DFT results

| Crystal | System | Method | Remark | Alloy formation energy referenced to the corresponding Fe₂SSe and Fe₂STe sheets [meV atom⁻¹] |
|---|---|---|---|---|
| ordered FeS₀.₅Te₀.₂₅Se₀.₂₅ | 2D form | PBEsol | doubtful: the cell and its end members may not have kept one structure | -0.885 |